Calculated properties

We ran HSE06 on the (10-10) surface of wurtzite InSb (space group P63mc) (4.0 Å film) and found that its E_vac − E_CBM is 3.5 eV. Measurements on InSb (F-43m) find an electron affinity of 4.59 eV (300 K).
When a sheet of Sn2GeSSe5 is calculated with PBEsol (remark: doubtful), the E_vac − E_CBM is 5.5 eV.
When a slab model of the (110) surface of GaSb (about 9 Å thick) is calculated with LDA, the E_vac − E_CBM is 4.2 eV.
We ran HSE06@PBE on a 2D sheet of MoSeTe (space group R3m) (1 layer) (remark: doubtful) and found that its E_vac − E_CBM is 3.0 eV.
We ran RPBE on the ordered Hf0.5Zr0.5O2 (010) surface (space group Pmmn) (7.2 Å film) and found that its E_vac − E_CBM is 2.2 eV.
We ran PBE on the O4SiZr (100) surface (space group I-4m2) (3.7 Å film) and found that its E_vac − E_CBM is 3.5 eV.
We ran PBE on the AlAs3Ga2 (100) surface (space group Imm2) (6.0 Å film) and found that its E_vac − E_CBM is 4.8 eV.
When the ordered Sc0.5Al0.5N (110) surface (space group P4/mmm) (4.3 Å film) is calculated with PBE, the E_vac − E_CBM is 2.5 eV.
When the GdKO2 (11-20) surface (space group R-3m) (5.2 Å film) is calculated with PBEsol, the E_vac − E_CBM is 1.6 eV.
When a 2D sheet of 3R-S2W (space group R3m) (1 layer) is calculated with LDA, the E_vac − E_CBM is 4.1 eV.
When a 2D sheet of ordered SnS1.25Se0.75 (space group Pm) (1 layer) is calculated with HSE06@PBE (remark: doubtful), the E_vac − E_CBM is 4.9 eV.
We ran PBE on the ordered Hf0.5Zr0.5C (10-10) surface (space group R-3m) (3.8 Å film) and found that its E_vac − E_CBM is 3.2 eV.
When a 2D sheet of 1T-Se2Sn (1 layer) is calculated with HSE06@PBE, the E_vac − E_CBM is 5.0 eV. Experiment gives Se2Sn (P-3m1) an electron affinity of 5.18 eV (n-type).
We ran HSE03 on the As2GaIn2Sb (100) surface (space group Imm2) (6.5 Å film) and found that its E_vac − E_CBM is 4.4 eV.
When a 2D sheet of ordered Sn0.5Ge0.5S0.5Se1.5 is calculated with WC (remark: doubtful), the E_vac − E_CBM is 5.6 eV.
When the ordered Ga0.5Al0.5As (11-20) surface (space group P3m1) (4.0 Å film) is calculated with HSE06@PBE, the E_vac − E_CBM is 3.4 eV.
When a 2D sheet of HfSe6Sn2 (space group C2/m) (1 layer) is calculated with LDA, the E_vac − E_CBM is 5.8 eV.
When the GaInO4Zn (11-20) surface (space group R3m) (8.4 Å film) is calculated with PBE, the E_vac − E_CBM is 4.8 eV.
We ran HSE06@PBE on the WZ InP (11-20) surface (4.1 Å film) and found that its E_vac − E_CBM is 3.3 eV. As measured, InP (F-43m) has an electron affinity of 4.4 eV (approximate value).
We ran LDA on the ordered In0.25Al0.75P (11-20) surface (space group P3m1) (9.9 Å film) and found that its E_vac − E_CBM is 4.1 eV.
When the Mg2O3Zn (11-20) surface (space group P-3m1) (6.0 Å film) is calculated with PBE+D3, the E_vac − E_CBM is 3.5 eV.
We ran HSE06@PBE on the antifluorite Na2Se (110) surface (9.7 Å film) and found that its E_vac − E_CBM is 2.3 eV.
When the (001) surface of stishovite (SiO2) (space group P42/mnm) (4.0 Å film) is calculated with PBE+D3(BJ), the E_vac − E_CBM is 5.1 eV. In experiments on SiO2 (amorphous), the electron affinity is 0.9 eV (298 K).
When a sheet of GeS2 (space group P42/nmc) (1 layer) is calculated with r2SCAN+D3(BJ), the E_vac − E_CBM is 4.0 eV.
When the ordered Mg0.5Zn0.5S0.5Se0.5 (11-20) surface (space group P3m1) (4.1 Å film) is calculated with PBEsol+D3(BJ), the E_vac − E_CBM is 3.2 eV.
When the wurtzite MgTe (10-10) surface (space group P6_3mc) (8.0 Å film) is calculated with r²SCAN, the E_vac − E_CBM is 3.1 eV.
We ran PBE on a 2D sheet of ordered MgSbSe2.5S0.5 (remark: doubtful) and found that its E_vac − E_CBM is 4.9 eV.
We ran MS2 on the O4WZn (010) surface (space group P2/c) (11.4 Å film) and found that its E_vac − E_CBM is 4.1 eV.
When a 2D sheet of ordered PbTe0.5Se0.5 is calculated with PBE0@PBE, the E_vac − E_CBM is 3.1 eV.
We ran PBE+D3 on a 2D sheet of Sb2Se2Te (space group R-3m) (2 layers) and found that its E_vac − E_CBM is 4.8 eV.
When the (11-20) surface of GaAlP2 (space group P3m1) (5.8 Å film) is calculated with PBE, the E_vac − E_CBM is 4.5 eV.
We ran PBE on the MgO (001) surface (space group Fm-3m) (8.5 Å film) and found that its E_vac − E_CBM is 1.7 eV. Experiment gives MgO (Fm-3m) an electron affinity of 0.85 eV.